Computed values

When tetragonal TiFe2Cd [P4/mmm] is calculated with PBEsol+DMFT, the largest long-lived d-shell local moment in the paramagnetic state is 1.047 μ_B, the max. instantaneous d moment is 1.980 μ_B and the mass enhancement m*/m is 2.530.